Simulation summary

[r²SCAN] HfZrO4 in Pc, C on O's site next to Ga on Hf's site, polar orthorhombic phase, Hf and Zr in alternate (001) planes, charge +1, at a 4-fold site of O, C1 symmetry, atom: the defect's C, with 2 O, 1 Ga and 2 Zr as neighbours: maximum eigenvalue of the atom's 3×3 on-site Hessian block (all other atoms frozen) = 30.8 eV/Å², self-force constant along the middle principal axis with the rest of the lattice frozen = 20.7 eV/Å², smallest eigenvalue of the on-site force-constant matrix with all other atoms held fixed = 15.3 eV/Å²
[HSE] α-quartz SiO2, interstitial oxygen adjacent to tin on the silicon site, most stable geometry for each charge state (remark: the supercell may bias an open shell's anisotropy; not checked against measurements): ε(+1/0) − E_VBM at ΔV/V = -1.5% (hydrostatic) = 1.756 eV, ε(+1/0) − E_VBM at ΔV/V = +1.5% (hydrostatic) = 1.736 eV, thermodynamic transition level ε(+1/0) relative to the valence band maximum under -2% biaxial strain in the (001) plane = 1.705 eV, thermodynamic transition level ε(+1/0) relative to the valence band maximum under +2% biaxial strain in the (001) plane = 1.725 eV, Fermi level above E_V at which the stable charge state changes between +1 and 0, for the lowest-energy defect orientation at -1% strain under uniaxial stress along [100] = 1.793 eV, Fermi level above E_V at which the stable charge state changes between +1 and 0, for the lowest-energy defect orientation at +1% strain under uniaxial stress along [100] = 1.767 eV
[PW6B95-D3(BJ)//ωB97X-D3(BJ)] the gas-phase protolysis HfF4 + (CH3)2NNH2 → Hf(CH3N(CH3)NH)F3 + HF (remark: the same calculation in ωB97M-V missed its lab check on transition metals' reaction enthalpies): Δ_rH(298 K) = 48.7 kJ mol⁻¹
[HSE] m-phase Hf0.5Zr0.5O2 (P21/c) containing magnesium at 6.25% and tantalum at 12.5% of all cations, stress-free, Hf13Zr13Ta4Mg2O64 SQS supercell, one configuration (remark: not checked against measurements): calculated band-gap energy (counting any defect levels) = 5.15 eV
[r²SCAN] tetragonal Ru2Al3 in I4/mmm, no. 139, P_i migration, top of the in-plane migration barrier, (001) plane, P in a 3Al+2Ru environment, host Al off-lattice: vibrational quantum of P for the lower of two modes orthogonal to the reaction coordinate (rigid host) = 58 meV, higher vibrational energy ħω of P perpendicular to the migration path (host atoms fixed) = 69 meV
[r²SCAN] Ta-site Sb in amorphous Ru50Ta50, averaged over sites (remark: a learned potential made the glass): Bader charge of Sb = -0.18 e, QTAIM atomic volume of Sb = 19.5 Å³, local magnetic moment of Sb = 0 Bohr magnetons, d_NN of Sb = 2.70 Å
[DD-RSH-CAM] tetragonal InAlP2 in P-4m2, no. 115, interstitial silicon: Si–P nearest-neighbour bond length for charge +3 = 2.30 Å, Si–P nearest-neighbour bond length for charge 0 = 2.26 Å, Si–P nearest-neighbour bond length for charge -1 = 2.25 Å, Si–P nearest-neighbour bond length for charge -2 = 2.25 Å
[LC-ωPBE-D3(BJ)/SMD//B3LYP-D4] oxidation by aqueous H2O2 of the Si–Si bond in silicon modeled as a Si(OH)3–SiH2OH cluster, multistep oxidation in 1 M etchant with 3 extra explicit solvent waters (remark: this method missed its lab check): largest free energy barrier at 25 °C measured from the reactants or any preceding minimum = 120.6 kJ mol⁻¹, log10 k (Eyring, per bond, k in s⁻¹, 25 °C, 1 M etchant) = -8.3
[rev-vdW-DF2] the reaction CH3C(O)2CHC(CH2)O* + O* → CH3C(O)2CC(CH2)O* + OH* on Mo(111): r(C···H) of the scissile bond in the transition structure = 1.44 Å, transition-state H–O distance for the bond being formed = 1.27 Å, magnitude of the TS imaginary frequency with the slab atoms held fixed = 1418 cm⁻¹, q_ads(TS), net Bader charge = -3.15 e, zero-point vibrational energy correction to the forward reaction barrier = -0.17 eV
[r²SCAN+rVV10] (010)-oriented β-Ga2O3 with a hydroxylated surface, 5.8 terminal and 5.8 bridge-bonded OH per nm², reaction O-H* + ZnCl2 → O-ZnCl* + HCl (first ligand exchange), cell cross-section 1.37 nm² parallel to the surface (remark: the saddle covers only a later part of the step): ZPE correction to the activation barrier, relative to the adsorbed state = -0.14 eV
[PBEsol on HSE06 geometries] monoclinic ZrO2 in P21/c, no. 14, interstitial hydrogen adjacent to chlorine on the oxygen site, charge -1, spin 1/2, on the O site with 3 Zr at a mean 2.09 Å, about C1 symmetry, nucleus: Zr with 6 O at 2.04 to 2.38 Å, 1 H at 2.11 Å and 1 Cl at 2.73 Å, 3.56 Å from the atom with the most spin (remark: hardly checked against measurements for such a metal; much of the isotropic part may be the PAW potential's error; the isotropic part is numerically unsure by about 3 MHz; the orbital term is left out, and may be large; the isotropic part lacks core polarization): ⁹¹Zr Fermi contact term A_iso = 4.49 MHz
[DD-PBE0] H interstitial in amorphous In-Sn-O (In:Sn = 5:1), number of atoms: 155, sample index: 3 (remark: a learned potential made the glass; the activation energy is too high, to judge by measurements on In-Ga-Zn oxides): long-range E_m from the lowest-energy site in the +1 charge state = 1.43 eV
[r²SCAN] InAs in F-43m, in hydrostatic tension: change in volume at 12% average linear strain = 40.5 %, change in volume at 14% average linear strain = 48.2 %, change in volume at 16% average linear strain = 56.1 %, change in volume at 18% average linear strain = 64.3 %
[r²SCAN] O-substituted AlAs (F-43m, 3.12% O occupancy on the As site, 6.8×10²⁰ cm⁻³), periodically repeated neutral impurity with 3m point symmetry, at the pure host's r2SCAN lattice constants, SOC not included (remark: not checked against measurements): calculated average position of the spin-majority impurity-derived gap band with respect to the valence band top = 0.95 eV, calculated onset of the in-gap majority-spin impurity band (VBM set to zero) = 0.70 eV, calculated highest energy of the dopant-induced gap band in the majority spin channel with respect to the VBM = 1.02 eV, occupancy of the majority-spin in-gap impurity band = 100 %, O site-projected character of the majority-spin impurity band (IB) within the bandgap = 12 %, contribution of the atoms neighboring O to the majority-spin in-gap impurity band = 35 %
[TASK] Si-site C near the boundary between SiO2 and polar-face 4H-SiC, 5.2 Å deep in a-SiO2 on C-face 4H-SiC (000-1), interface 2, 4 O neighbours (remark: one site in one model; a metastable level in HSE06; not converged with the cell's size; the same calculation in HSE06 missed its lab check): defect level (-1/-2) above E_V of 4H-SiC = 2.11 eV
[LAK on r²SCAN geometries] amorphous InZnO_x (In/Zn = 1/1), In atom (bonded to 5 O; to 6 O without the defect; 2.81 Å from the defect) at an O vacancy (charge +2; the missing O was bonded to 2 In and 2 Zn; nearest metals Zn at 2.1 Å, Zn at 2.2 Å, In at 2.3 Å, In at 2.8 Å and In at 3.3 Å) (remark: such values missed their lab check, which had only other elements; a learned potential made the glass): quadrupole coupling constant C_Q of ¹¹⁵In = 187 MHz